wurtzite CdSe, space group P6₃mc (No. 186), doped with Cl at 1.39% of the Se sites (2.4×10^20 cm^-3), regular array of uncharged dopant atoms, r2SCAN+rVV10-optimized cell of the undoped host, spin-orbit effects omitted; TASK on r2SCAN geometries (remark: not checked against measurements); Fermi velocity relative to that of the undoped band, corrected for supercell zone folding 0.99; retained spectral weight (unfolded band, Fermi surface) 98 %; Cl contribution to the band at the Fermi level 0.6 %; wavefunction weight of the undoped band on the replaced atom at kF 0.6 %
BH3 on the (211) surface of rhodium precovered with 10.3 boron atoms per nm², 1.07 nm² surface supercell; r2SCAN+rVV10//rev-vdW-DF2 (remark: the same calculation in rev-vdW-DF2 missed its lab check on clean surfaces; the slab's lower magnetic state isn't used); adsorption energy (negative values indicate binding) -2.94 eV; ΔE_ads relative to the clean surface (positive = weaker adsorption) 0.12 eV